Formula & Symmetry & Case & Theory & Result \\
\hline
Zn₈S₅Se₂Te & P3m1 & +1.5% biaxial strain in the (0001) plane & TASK & median energy of optical transitions 7.229 eV \\
Ti3NiS6 & R-3 & -0.8% biaxial strain in the (0001) plane & DFT (r2SCAN) & strain perpendicular to the (0001) plane 0.413 % \\
Sr2SnH8 & C2/m & - & DFT (r2SCAN) & formation energy from the elements -0.2 eV per atom \\
Ca₆LiNa₂N₃Te₃ & C2/m & - & DFT (r2SCAN) & average electron effective mass 0.37 m_e \\